Computed values

formula & space group & case & theory & remark & result \\
\hline
Ti5CuZn2 & I4/mmm & - & DFT (r2SCAN) & - & Θ$_{CW}$ 129 K \\
M-type lutetium orthotantalate & C2/c & V$_{O}$ defect, 8f site, fractional coordinates 0.25, 0.47, 0.22 & DD-RSH-CAM & - & (-/2-) thermodynamic transition level below the conduction band edge 0.61 eV \\
Na2Mn2OSe2 & I4/mmm & - & r2SCAN+SOC & - & orbital moment μ$_L$ of Mn for spins parallel to the c axis 0.004 Bohr magnetons; orbital moment per Mn atom (M ∥ a) 0.008 Bohr magnetons \\
amorphous La$_{40}$O$_{60}$ & - & C$_{La}$ defect, average over sites & hybrid DFT (HSE06) & this method missed its lab check; a learned potential made the glass; only 2 of 6 sites gave a value & vertical transition level (0 → -1) relative to the valence band maximum 4.20 eV; E$_C$ − E$_t$, vertical transition 0 → -1 0.54 eV \\
barium cadmium tantalate & P$\bar{3}$m1 & Ta$_{Cd}$ defect & r2SCAN with HSE06 band edges & further charges may be stable & (2+/0) thermodynamic transition level below the conduction band edge 0.44 eV \\
Au$_3$Ca$_3$Pt & C2/m & - & DFT (r2SCAN) & - & electric field gradient (EFG) V$_{zz}$ at platinum nuclei 13.2 ×10²¹ V/m²; η of the EFG at Pt 0.91 \\
As$_4$In$_2$MgSn & I$\bar{4}$2m & V$_{As}$ defect & DD-RSH-CAM & further charges may be stable & (+/-) thermodynamic transition level above the valence band edge 0.91 eV; (+/-) thermodynamic transition level below the conduction band edge 0.13 eV \\
AuInRh$_2$Sc$_4$ & R$\bar{3}$m & - & DFT (r2SCAN) & - & electric field gradient (EFG) V$_{zz}$ at gold nuclei 3.57 ×10²¹ V/m²; η of the EFG at Au 0.00; magnitude of e²qQ/h at the Au site 47.3 MHz; highest zero-field quadrupole resonance frequency of the Au nuclei 23.6 MHz \\
Al$_5$La$_3$S$_{12}$ & Ia$\bar{3}$d & temp. 300 K & DFT (r2SCAN) & - & % of heat-carrying phonon scattering from 4ph processes 3; percentage contribution of tunneling to thermal conductivity 15 \\
La2IrPdAs2O2 & P-4m2 & - & DFT (r2SCAN) & - & electric field gradient (EFG) V$_{zz}$ at iridium nuclei 2.17 ×10²¹ V/m²; η of the EFG at Ir 0.00 \\
AsIn$_3$S$_3$ & Cm & - & r2SCAN+rVV10 & - & rms vibrational amplitude of In in the a direction at 298 K 0.129 Å; √⟨u_b²⟩ of In at 298 K 0.125 Å; In c-axis RMS displacement at 298 K 0.132 Å; rms vibrational amplitude of As in the a direction at 298 K 0.113 Å; √⟨u_b²⟩ of As at 298 K 0.126 Å; As c-axis RMS displacement at 298 K 0.117 Å \\
Ba$_5$Bi$_2$O$_{10}$ & Cc & holes & HSE06+SOC & The holes are so heavy that they may hop rather than move in bands, which the calculation assumes & S at carrier concentration 1e+18 cm⁻³ and T = 600 K 863 uV/K; S at carrier concentration 1e+19 cm⁻³ and T = 600 K 665 uV/K; S at carrier concentration 1e+20 cm⁻³ and T = 600 K 466 uV/K; S at carrier concentration 1e+21 cm⁻³ and T = 600 K 269 uV/K \\
AuCl$_5$K$_6$ & C2/m & - & r2SCAN+rVV10 & - & electric field gradient (EFG) V$_{zz}$ at gold nuclei -0.26 ×10²¹ V/m²; η of the EFG at Au 0.25; magnitude of e²qQ/h at the Au site 3.45 MHz; highest zero-field quadrupole resonance frequency of the Au nuclei 1.74 MHz \\
CoFeGa$_2$Rh$_4$ & P4/mmm & - & r2SCAN+SOC & - & magneto-crystalline anisotropy energy density K$_{MCA}$ 0.10 MJ/m³; E$_{MAE}$ 0.033 meV per magnetic atom; anisotropy field 0.32 T; magnetic hardness parameter 0.45; theoretical (BH)_max 118 kJ/m³ \\
CuAu-ordered AlGaN$_2$ & P$\bar{4}$m2 & N$_{i}$ defect & r2SCAN with HSE06 band edges & further charges may be stable & luminescence band width at 300 K for capture of a hole by the defect with charge 0 0.77 eV \\
Na6Ge2S7 & C2/c & electrons & r2SCAN+SOC & - & (S²σ/τ)_max at T = 600 K 5.0 ×10¹⁰ W/(m K² s); (S²σ/τ)_max at T = 900 K 6.3 ×10¹⁰ W/(m K² s) \\